Ca2Cu4As3P [P-4m2]
functional: r2SCAN
electrons per atom (filled shells, Cu 3d): 9.7
band centre from the Fermi level (filled shells, Cu 3d): -3.34 eV
electrons per atom (filled shells, As 4s): 1.7
band centre from the Fermi level (filled shells, As 4s): -11.42 eV
electrons per atom (filled shells, As 4p): 4.3
band centre from the Fermi level (filled shells, As 4p): -3.61 eV

monoclinic Na2Sc2HfSe6 [No. 12]
functional: r2SCAN+rVV10
electrons per atom (filled shells, Sc 3d): 1.6
electrons per atom (filled shells, Hf 5d): 2.6
electrons per atom (filled shells, Se 4p): 4.8
band centre from the valence band top (filled shells, Se 4p): -2.27 eV

triclinic C22H28MnN6O10S2 [No. 2]
functional: r2SCAN+rVV10
electrons per atom (filled shells, N 2p): 3.3
band centre from the valence band top (filled shells, N 2p): -5.09 eV
electrons per atom (filled shells, H 1s): 0.5
band centre from the valence band top (filled shells, H 1s): -7.64 eV
electrons per atom (filled shells, Mn 3d): 5.2
band centre from the valence band top (filled shells, Mn 3d): -1.82 eV

monoclinic Mn2AsPO7 [No. 8]
functional: r2SCAN+U
electrons per atom (filled shells, Mn 3d): 5.2
band centre from the valence band top (filled shells, Mn 3d): -2.06 eV
electrons per atom (filled shells, As 4s): 0.5
band centre from the valence band top (filled shells, As 4s): -10.19 eV
electrons per atom (filled shells, As 4p): 1.2
band centre from the valence band top (filled shells, As 4p): -6.46 eV

orthorhombic Hf2ZrNi4Ge4 [No. 71]
functional: r2SCAN
electrons per atom (filled shells, Hf 5d): 3.1
band centre from the Fermi level (filled shells, Hf 5d): -3.17 eV
electrons per atom (filled shells, Zr 4d): 3.2
band centre from the Fermi level (filled shells, Zr 4d): -2.64 eV
electrons per atom (filled shells, Ni 3d): 8.9
band centre from the Fermi level (filled shells, Ni 3d): -2.38 eV

rhombohedral La2MgPdO6 [No. 148]
functional: r2SCAN
electrons per atom (filled shells, La 5d): 1.2
band centre from the valence band top (filled shells, La 5d): -2.66 eV
electrons per atom (filled shells, La 4f): 0.2
band centre from the valence band top (filled shells, La 4f): -1.85 eV
electrons per atom (filled shells, Pd 4d): 7.8
band centre from the valence band top (filled shells, Pd 4d): -3.68 eV

tetragonal LaFePdSi2 [No. 119]
functional: r2SCAN
electrons per atom (filled shells, La 5d): 2.3
band centre from the Fermi level (filled shells, La 5d): -2.69 eV
electrons per atom (filled shells, La 4f): 0.2
band centre from the Fermi level (filled shells, La 4f): -2.07 eV
electrons per atom (filled shells, Fe 3d): 6.7
band centre from the Fermi level (filled shells, Fe 3d): -2.63 eV

tetragonal Sr2Ag5Ga3 [No. 115]
functional: r2SCAN
electrons per atom (filled shells, Ag 4d): 9.9
band centre from the Fermi level (filled shells, Ag 4d): -4.95 eV
electrons per atom (filled shells, Ga 4s): 1.3
band centre from the Fermi level (filled shells, Ga 4s): -6.44 eV
electrons per atom (filled shells, Ga 4p): 2.6
band centre from the Fermi level (filled shells, Ga 4p): -2.70 eV

rhombohedral HfPt4Al3 [No. 166]
functional: r2SCAN
electrons per atom (filled shells, Hf 5d): 2.9
band centre from the Fermi level (filled shells, Hf 5d): -3.11 eV
electrons per atom (filled shells, Pt 5d): 9.0
band centre from the Fermi level (filled shells, Pt 5d): -4.48 eV
electrons per atom (filled shells, Al 3p): 2.3
band centre from the Fermi level (filled shells, Al 3p): -4.95 eV

Sr2Ag3Ga5 [Ibam]
functional: r2SCAN
electrons per atom (filled shells, Ag 4d): 9.7
band centre from the Fermi level (filled shells, Ag 4d): -5.28 eV
electrons per atom (filled shells, Ga 4s): 1.3
band centre from the Fermi level (filled shells, Ga 4s): -6.21 eV
electrons per atom (filled shells, Ga 4p): 2.5
band centre from the Fermi level (filled shells, Ga 4p): -2.64 eV

tetragonal Sr3SnSe4 [No. 123]
functional: r2SCAN+rVV10
electrons per atom (filled shells, Sn 5s): 1.9
band centre from the valence band top (filled shells, Sn 5s): -6.01 eV
electrons per atom (filled shells, Sn 5p): 1.7
electrons per atom (filled shells, Se 4p): 5.2
band centre from the valence band top (filled shells, Se 4p): -2.49 eV

orthorhombic ScZr4As5 [No. 71]
functional: r2SCAN
electrons per atom (filled shells, As 4p): 3.9
band centre from the Fermi level (filled shells, As 4p): -3.93 eV

YbAu2In [Fm-3m]
functional: r2SCAN
electrons per atom (filled shells, In 5s): 1.1
band centre from the Fermi level (filled shells, In 5s): -5.75 eV
electrons per atom (filled shells, In 5p): 2.2
band centre from the Fermi level (filled shells, In 5p): -3.20 eV

tetragonal K2NiRhF6 [No. 139]
functional: r2SCAN+U
electrons per atom (filled shells, K 3p): 6.0
band centre from the valence band top (filled shells, K 3p): -13.03 eV
electrons per atom (filled shells, Ni 3d): 8.1
band centre from the valence band top (filled shells, Ni 3d): -3.75 eV
electrons per atom (filled shells, Rh 4d): 7.5
band centre from the valence band top (filled shells, Rh 4d): -1.23 eV

orthorhombic Sc5As4S [No. 71]
functional: r2SCAN
electrons per atom (filled shells, S 3p): 4.8
band centre from the Fermi level (filled shells, S 3p): -5.03 eV

RbSi [I41/acd]
functional: r2SCAN
electrons per atom (filled shells, Rb 4p): 6.0
band centre from the valence band top (filled shells, Rb 4p): -12.19 eV
electrons per atom (filled shells, Si 3p): 3.1
band centre from the valence band top (filled shells, Si 3p): -1.60 eV

monoclinic Er3Pd7P4 [No. 12]
functional: r2SCAN
electrons per atom (filled shells, Er 5d): 2.1
band centre from the Fermi level (filled shells, Er 5d): -3.23 eV
electrons per atom (filled shells, Pd 4d): 9.2
band centre from the Fermi level (filled shells, Pd 4d): -3.56 eV
electrons per atom (filled shells, P 3p): 3.8
band centre from the Fermi level (filled shells, P 3p): -4.26 eV

triclinic Zn3Fe4Mo6O24 [No. 2]
functional: r2SCAN+U
electrons per atom (filled shells, Zn 3d): 9.9
band centre from the valence band top (filled shells, Zn 3d): -6.67 eV
electrons per atom (filled shells, Fe 3d): 6.1
band centre from the valence band top (filled shells, Fe 3d): -3.94 eV
electrons per atom (filled shells, Mo 4d): 3.4
band centre from the valence band top (filled shells, Mo 4d): -6.12 eV

monoclinic C4H2N5O6Rb [No. 7]
functional: r2SCAN+rVV10
electrons per atom (filled shells, N 2p): 2.7
band centre from the valence band top (filled shells, N 2p): -5.07 eV
electrons per atom (filled shells, H 1s): 0.5
band centre from the valence band top (filled shells, H 1s): -6.99 eV

La4CoAl [P21/m]
functional: r2SCAN
electrons per atom (filled shells, Al 3p): 2.1
band centre from the Fermi level (filled shells, Al 3p): -1.18 eV

orthorhombic Cr3RuIr4 [No. 51]
functional: r2SCAN
electrons per atom (filled shells, Cr 3d): 5.0
band centre from the Fermi level (filled shells, Cr 3d): -2.15 eV
electrons per atom (filled shells, Ru 4d): 7.2
band centre from the Fermi level (filled shells, Ru 4d): -3.25 eV
electrons per atom (filled shells, Ir 5d): 7.9
band centre from the Fermi level (filled shells, Ir 5d): -3.48 eV

orthorhombic Ra2BeSb2 [No. 72]
functional: r2SCAN+rVV10
electrons per atom (filled shells, Sb 5s): 1.6
band centre from the valence band top (filled shells, Sb 5s): -8.46 eV
electrons per atom (filled shells, Sb 5p): 4.4
band centre from the valence band top (filled shells, Sb 5p): -1.64 eV

orthorhombic Mn2Pt5Sn [No. 55]
functional: r2SCAN
electrons per atom (filled shells, Sn 5p): 2.9
band centre from the Fermi level (filled shells, Sn 5p): -4.89 eV

rhombohedral CrHf3Se8 [No. 166]
functional: r2SCAN+rVV10
electrons per atom (filled shells, Cr 3d): 4.8
band centre from the Fermi level (filled shells, Cr 3d): -1.84 eV
electrons per atom (filled shells, Hf 5d): 2.7
electrons per atom (filled shells, Se 4p): 4.5
band centre from the Fermi level (filled shells, Se 4p): -2.32 eV